Calculated properties

compound & space group & case & method & remark & result \\
\hline
C$_{14}$H$_{12}$O$_8$S$_4$ & P-1, triclinic & +1.2% uniaxial strain along [100] & r²SCAN+D3(BJ) & - & hole mass (harmonic mean over directions) 2.203 m_e; energy relative to the unstrained cell 0.024 meV/atom; uniaxial stress, positive in tension 0.196 GPa \\
NaLi2Y3S6 & C2/m & - & r2SCAN meta-GGA & - & hole mass (harmonic mean over directions) 0.969 m_e; shear modulus (Hill average) 31.81 GPa; Young's modulus (Hill average) 78.71 GPa; Poisson's ratio (Hill average) 0.237; longitudinal speed of sound in a polycrystal 5.345 km/s \\
BaPd$_2$O$_4$ & P2$_1$/m, monoclinic & - & mBEEF & - & hole mass (harmonic mean over directions) 0.993 m_e \\
CdMnSe$_2$ & R3m, rhombohedral & - & r2SCAN meta-GGA & not the ground state & hole mass (harmonic mean over directions) 0.253 m_e; largest spin moment on one atom 4.455 μB \\
Mg$_3$ZnSeTe$_3$ & P3m1, trigonal & - & MS2 & - & hole mass (harmonic mean over directions) 0.385 m_e \\
SnPt$_2$Se$_6$ & C2/m, monoclinic & -0.5% uniaxial strain along [010] & rev-vdW-DF2 & - & hole mass (harmonic mean over directions) 0.356 m_e; energy relative to the unstrained cell 0.213 meV/atom; uniaxial stress, positive in tension -0.561 GPa \\
Cs2Cu2Cd2Se3S & Cm & - & LMBJ & doubtful & hole mass (harmonic mean over directions) 2.276 m_e \\
RbCuCaS$_2$ & Cmme, orthorhombic & - & DFT (PBEsol) & - & hole mass (harmonic mean over directions) 1.776 m_e \\
cubic strontium stannate & Pm-3m, cubic & +3% biaxial strain in the (111) plane & SG4 & - & hole mass (harmonic mean over directions) 1.110 m_e; energy relative to the unstrained cell 20.36 meV/atom; mean in-plane stress, positive in tension 8.058 GPa \\
CI$_3$F$_3$Ge & C2/m, monoclinic & - & r²SCAN+D3(BJ) & - & hole mass (harmonic mean over directions) 2.390 m_e \\
Ba$_3$SrNb$_2$O$_9$ & P-3m1, trigonal & - & MGGAC & doubtful & hole mass (harmonic mean over directions) 1.872 m_e \\
K$_3$RbCdP$_2$ & R3m, rhombohedral & - & WC & - & hole mass (harmonic mean over directions) 2.223 m_e \\